BEEF-vdW predicts that NaIn3As2S2 [P-4m2] (remark: doubtful: the result may have an error that comes from the set-up or the analysis) has a Hill-averaged shear modulus G_H of 17.23 GPa, a Young's modulus (Voigt–Reuss–Hill average) of 45.00 GPa, a C11 of 75.00 GPa, a C12 of 14.66 GPa, a C13 of 29.47 GPa and a C33 of 52.00 GPa.

GGA-PBEsol predicts that Pd6CoFe [P4/mmm] ((001) in-plane biaxial strain of -2.25%, no out-of-plane cell relaxation) has a density of states within about 0.2 eV of the Fermi energy of 1.279 states/eV per atom, a degree of spin polarisation around E_F of -60.57 %, a largest local spin magnetic moment μ_spin of 3.139 μB, a MAE per atom (> 0 for easy axis) of -0.013 meV per atom, a magnetocrystalline anisotropy energy density (positive for an easy axis) of -0.160 MJ/m³ and an orbital magnetic moment of the most magnetic element of 0.070 μB.

r²SCAN gives AgPt2PdO6 [Cmmm] a reflectance R at λ = 589 nm of 34.78 %, a RI at 589 nm of 3.351, an imaginary part of the refractive index at 589 nm of 1.273, a RI at 193 nm of 1.539 and an imaginary part of the refractive index at 193 nm of 1.600.

PET-OMat-S (machine-learned potential) predicts that BiIn3Pd2 [Fmm2] (remark: without LO-TO splitting) has a maximum zone-center phonon frequency (no LO-TO splitting) of 162 cm⁻¹.

HSE06+D3 gives C8H9NOS [P-1] (at 4.5 GPa) a calculated direct gap E_g,dir of 4.405 eV and a hole effective mass (harmonic mean over directions) of 1.746 m0.

r²SCAN+rVV10 predicts that MnLaSbO6 [P312] has a net spin moment of 0.33 μ_B/atom.

PBEsol+DMFT predicts that PdGa2F8 [C2/m] has a calculated energy band gap of 3.62 eV.

GAM predicts that Al2Ga3N4Sb [Cm] has a density of states within about 0.2 eV of the Fermi energy of 0.157 states/eV per atom.

r²SCAN+SOC gives AlIr6Mg5 [Immm] a calculated energy band gap of 0.00 eV.

HISS predicts that Ag3Mo4 [Fmmm] has an average volume per atom of 16.0 Å^3/atom.

r²SCAN+rVV10 predicts that ordered Sn0.5Si1.5O3 [R-3] has a formation energy per atom of -1.87 eV per atom.

AM05 predicts that AgLi8 [I4/mmm] has an average volume per atom of 18.1 Å^3/atom.

HSE gives Ir8Re [I4/mmm] a formation energy per atom of -0.13 eV per atom.

rSCAN predicts that Os4Sr2GeP3 [Amm2] (at a pressure of 12 GPa) has a density of states within about 0.2 eV of the Fermi energy of 0.338 states/eV per atom.

PET-MAD-S 1.6 (machine-learned potential) predicts that Mg2Si [Fm-3m] (+0.8% uniaxial strain along [111]) has an energy difference ΔE with respect to the unstrained lattice of 0.501 meV per atom and a σ_uniaxial (tensile > 0) of 0.914 GPa.

PET-MAD-S 1.6+D3(BJ) (machine-learned potential) gives LaAg2O4 [I41/a] (+1.5% biaxial strain in the (001) plane, other dimensions held) an energy difference ΔE with respect to the unstrained lattice of 4.498 meV per atom and a mean in-plane stress σ_∥ (positive = tensile) of 3.447 GPa.

EAM (force field) gives TiTa [P4/nmm] ((100) plane strained biaxially by +3%) an average volume per atom of 18.2 Å^3/atom.

r²SCAN predicts that Mn3N [P6_322] ((10-10) plane strained biaxially by -1.6%) (remark: doubtful: the average over energy may be far from the value at the Fermi level itself, and can even change the other way) has a density of states within about 0.2 eV of the Fermi energy of 0.360 states/eV per atom and a degree of spin polarisation around E_F of 13.52 %.

TASK gives Hf4SnS9Se [P3m1] (at 2 GPa) a hole effective mass (harmonic mean over directions) of 0.362 m0.

PET-MAD-S 1.6 (machine-learned potential) predicts that Y4AsSb2Se [P2/m] has a formation energy per atom of -1.68 eV per atom.

GGA-PBEsol gives Zn3Ag5 [Cmmm] a calculated energy band gap of 0.00 eV.

r²SCAN gives KBr3 [R-3m] a calculated direct gap E_g,dir of 2.562 eV.

PET-MAD-S 1.6 (machine-learned potential) predicts that Ti3TaC4 [Pm-3m] has a polycrystalline P-wave velocity of 8.077 km s⁻¹, a transverse wave speed c_T in a polycrystalline solid of 4.888 km s⁻¹ and an elastic-constant Debye temperature T_D of 735.2 K.

PET-OMAD-S (machine-learned potential) gives SnZnAs2 [Pmm2] a relative energy E_rel (reference: I-42d ordering) of 0.357 meV per atom.